orthorhombic MnIr2 (space group Cmmm) | SevenNet-l3i5 (machine-learned potential) (remark: without LO-TO splitting) | highest optical phonon frequency at Γ: 268 1/cm
SrZnCdF6 (space group P312) | LDA | volume: 14.5 Å3/atom